DFT results

1. Ga4InSb5 in Imm2: DFT-PBEsol mean atomic volume 29.7 Å3/atom
2. monoclinic Ba₂AlIn₃Se₄Te₄ in No. 6: DFT-PBEsol mean atomic volume 33.3 Å3/atom
3. zincblende SiGe in No. 216, P = 6 GPa: WC mean atomic volume 20.4 Å3/atom
4. Ba3SrZnAu in Pmm2: DFT (r2SCAN) mean atomic volume 41.9 Å3/atom